First-principles data

compound, case, functional, remark, result
interstitial B near the interface of HfO2/SiO2 on Si(001) (model 2), "0.0 Å into the amorphous SiO2 from interface 3, the second interface of SiO2 with HfO2, bonded to 2 O at charge +3, bonded to 2 Hf + 1 O at charge -1", TASK, one site in one model; one charge is only metastable; the same calculation in HSE06 missed its lab check, (0/-1) charge transition level above the Si VBM 1.26 eV
near-interface H interstitial in SiO2/Si(110), "host a-SiO2, depth from interface 2: 3.0 Å, bonded neighbors: 1 O at q = +1, 1 Si at q = -1", r²SCAN, one site in one model; one charge is only metastable; its depth differs with its charge; the same calculation in HSE06 missed its lab check, (+1/-1) charge transition level above the Si VBM 0.95 eV
interstitial Si near the interface of Si4O5N2 on Si(001), "1.2 Å into the Si from interface 1, bonded to 1 N + 1 O + 1 Si at charge +2, bonded to 1 N + 3 Si at charge 0", r²SCAN, one site in one model; a metastable level in HSE06; the same calculation in HSE06 missed its lab check, (+2/+1) charge transition level above the Si VBM 0.12 eV; (+1/0) charge transition level above the Si VBM 0.11 eV
Si vacancy near the HfO2/Si(001) interface, "8.5 Å into the Si from interface 2, the lower (001) face of Si against HfO2, at a site bonded to 4 Si", HISS, one site in one model; a nearby site is lower; a lower state of another sort isn't counted; the same calculation in HSE06 missed its lab check, (+1/0) charge transition level above the Si VBM 0.46 eV